Calculated properties

Ca2Co2O5 (Pbam), lead-for-cobalt substitution (Pb_{Co}), sublattice concentration 1/8 | DFT-PBEsol | lattice constant a 5.379 Å | lattice constant b 10.28 Å | lattice constant c 3.668 Å | mean distance from the doped site to its 5 nearest neighbours 2.185 Å | change in volume per atom 4.573 %
Cd4SnSiO8 (F-43m) | PW91 (remark: doubtful: it includes the strain energy of another functional's geometry) | energy of formation -1.4 eV/atom